Calculations on the etch step F2(g) → F (on a further Ge and a further Ge) + F (on its neighbour Si), with the surface's Ge-Ge parted (the first reaction of F2 near the Ge-Si back bond of (*Si)2GeF2; once the site has reacted with 1 F2) on (100)-(2×1) Si0.5Ge0.5 with one F on each dimer atom (at a site where one Ge atom starts bonded to F at 1.72, F at 1.77, Si at 2.39, Si at 2.40 Å, 1.22 nm² cell) with r2SCAN+rVV10 (remark: this method missed its lab check on barriers; another bond may react more easily; one random arrangement of the alloy; the saddle may be that of another motion) yield a forward activation barrier starting from the adsorbed reactant of 0.04 eV, a transition-state energy relative to the separated reactants of -0.20 eV, an Eb,rev of 5.21 eV and an overall activation energy, taken as the largest climb from any state to a later one of 0.04 eV. Calculations on the reaction C2H3O2* + H2 → AcOH + H* at a full inhibitor layer of acetic acid (bound by AcOH + OH* → C2H3O2* + H2O; 3.4 per nm²) on a-SiO2 (4.1 OH/nm²) (1.45 nm² cell) with optB88-vdW//r2SCAN+rVV10 (remark: r2SCAN+rVV10 missed its lab check on layers' densities and losses; one patch of a glass that a learned potential made; the slab has a lower form) yield an ETS − EIS, with the adsorbed state as initial state (IS) of 1.80 eV, a transition-state energy relative to the separated reactants of 1.64 eV, an energy of the adsorbed products relative to the separated reactants of 0.57 eV, an overall reaction energy, separated reactants to separated products of 1.22 eV and a gaseous product desorption energy of 0.66 eV. Calculations on the etch step (*Si)(*SiH)2SiH + HF(g) + H2O(g) → (*SiH)2SiHF + *SiH + H2O(g) (HF breaking the Si-Si back bond, with H2O as the proton's relay) on Si(110), with one H on each top Si atom (1.25 nm² cell) with HSE06-D3(BJ)//r2SCAN+rVV10 with a ωB97M-V cluster correction (remark: r2SCAN+rVV10 missed its lab check on barriers; a higher saddle may lie on the way; the saddle covers only part of the step) yield an E(TS) − E(adsorbed reactants) of 1.78 eV, a transition-state energy relative to the separated reactants of 1.13 eV and an Ea,rev (from adsorbed products) of 1.98 eV. With RPBE//r2SCAN+rVV10, we obtain for the reaction O-AlCl2* + H2O → O-AlCl(OH)* + HCl (co-reactant's ligand exchange; following O-H* + AlCl3 → O-AlCl2* + HCl; the grafted Al is bonded to one O and one OH of the surface) on amorphous InGaZnO4 with 6.9 OH per nm² (1.16 nm² cell) (remark: r2SCAN+rVV10 missed its lab check on barriers; a higher saddle may lie on the way; one patch of a glass that a learned potential made; the barrier may be largely the molecule's release from another site) a surface reaction barrier from the adsorbed reactant, E_act of 0.89 eV, a transition-state energy relative to the separated reactants of 0.58 eV, an Ea,rev (from adsorbed products) of 0.33 eV and an overall energy barrier including desorption (largest rise from any state to a later one) of 0.89 eV. With r2SCAN+rVV10, we obtain for the reaction SiH3CH3(g) → SiH2CH3* + H* (dissociative adsorption) at the two atoms of one dimer (bare Si and bare Si) on clean silicon (001) 2×1 surface with one carbon atom in the nearest like top-layer site not bonded to the site (2.36 nm² cell) (remark: this method missed its lab check on barriers) a surface reaction barrier from the adsorbed reactant, E_act of 0.23 eV, a transition-state energy relative to the separated reactants of -0.34 eV and an energy barrier of the reverse step of 2.02 eV. Calculations on the etch step SOCl2(g) → Cl (on 2 Hf) + SOCl (on 2 Hf and 1 O) (SOCl2 breaking its S-Cl bond) on clean m-HfO2(001) (1.06 nm² cell) with r2SCAN+rVV10 (remark: not checked against measurements; no saddle was found; the barrier from the intact adsorbed state is unknown; the surface is metastable, as it has a lower form) yield an activation energy from the initial state of 0.00 eV. Calculations on the reaction Cl* + H* → HCl(g) (recombinative desorption) at neighbouring atoms of two dimers in one row (Si-Cl and Ge-H) on otherwise uncovered Si0.75Ge0.25(001)-2×1, commensurate with the silicon lattice at −1.0% strain (2.36 nm² cell) with RPBE//r2SCAN+rVV10 (remark: r2SCAN+rVV10 missed its lab check on barriers; no saddle was found; one random arrangement of the alloy) yield an activation energy barrier (Ea) of 1.51 eV. With r2SCAN+rVV10, we obtain for the reaction H2 → H* + H* (dissociative adsorption) on bare Ru(0001) (1.01 nm² cell) (remark: this method missed its lab check on barriers) a surface reaction barrier from the adsorbed reactant, E_act of 0.02 eV, a transition-state energy relative to the separated reactants of -0.66 eV and an energy barrier of the reverse step of 0.71 eV. With optB88-vdW//r2SCAN+rVV10, we obtain for the reaction [C4H9S]* + TiCl4 → Cl* + [C4H9S]TiCl3 at a full inhibitor layer of butanethiol (bound by BuSH → C4H9S* + ½ H2; 5.6 per nm²), less one molecule per cell, on bare (100) face of TiN (1.78 nm² cell) (remark: not checked against measurements; from a constrained structure, not a true saddle; its electronic state is in doubt; the reference layer relaxed to a lower form) an ETS − EIS, with the adsorbed state as initial state (IS) of 1.15 eV. With rev-vdW-DF2//r2SCAN+rVV10, we obtain for the etch step NF3(g) → F (on 1 Mg) + NF2 (on 3 Mg and 1 O) (NF3 breaking its N-F bond) on bare (100)-oriented MgO substrate (1.41 nm² cell) (remark: not checked against measurements) an E(TS) − E(adsorbed reactants) of 0.85 eV, a transition-state energy relative to the separated reactants of 0.62 eV, an Ea (reverse) of 1.35 eV and an effective barrier (largest energy rise from an earlier to a later state along the pathway) of 0.85 eV. Calculations on the reaction NH2* + H* → NH3(g) (recombinative desorption) at two neighbouring top atoms (Al-NH2 and Ga-H) on otherwise H-terminated GaN(0001) (H on three top atoms in four, 1.05 nm² cell) with RPBE//r2SCAN+rVV10 (remark: r2SCAN+rVV10 missed its lab check on barriers) yield an activation energy barrier (Ea) of 1.25 eV, an Ea,rev (from adsorbed products) of 0.47 eV and an overall energy barrier including desorption (largest rise from any state to a later one) of 2.26 eV. Calculations on the reaction NH2* + H* → NH* + H2(g) (elimination from an adsorbed fragment; the group's H leaves with the other site's H) at two neighbouring top atoms (Al-NH2 and Al-H) on otherwise H-terminated AlN(0001) (H on three top atoms in four, 1.00 nm² cell) with RPBE//r2SCAN+rVV10 (remark: not checked against measurements; the surface rearranged as it relaxed) yield an activation energy barrier (Ea) of 1.35 eV and an Ea,rev (from adsorbed products) of 0.83 eV.